Calculated properties

With MACE-MPA-0+D3(BJ) (machine-learned potential), we obtain for the (110) face of gallium phosphide (GaP) (7.7 Å film) a surface energy per unit area of 1.0 J/m^2. When it is measured, the surface energy is 1.9 J/m² (zinc-blende, (110) face).
Calculations on GaAlPAs (Pmm2) with r²SCAN yield a calculated largest energy gap near the Fermi level of 1.563 eV and a calculated E_LUMO − E_HOMO of 1.563 eV.
With optB88-vdW, we obtain for the (100) face of Sr2Pb3 intermetallic (P4/mbm) (16.9 Å film) an electronic DOS in a window of about ±0.2 eV centered on the Fermi energy of 0.577 states/eV per atom.
Calculations on the Y_{Sc} defect in ScAlO3 perovskite (1 in 8) with TPSS yield a calculated largest energy gap near the Fermi level of 4.797 eV and a calculated E_LUMO − E_HOMO of 4.797 eV.